Calculated properties

crystal & space group & method & remark & energy relative to the ordered P2/c structure [meV per atom] \\
\hline
ordered Sn$_{0.75}$Ge$_{0.25}$Te & Cmmm, no. 65 & HSE06 & doubtful: it includes the strain energy of another functional's geometry & -3.694 \\
GaTaO4 & Pnc2 & HSE06 & - & 26.92 \\
ZnWO4 & P1 & PBEsol & - & 101.5 \\
Pd$_4$In$_3$Sn$_3$ & P2/m, no. 10 & r2SCAN+D3(BJ) & doubtful: it includes the strain energy of another functional's geometry & -2.135 \\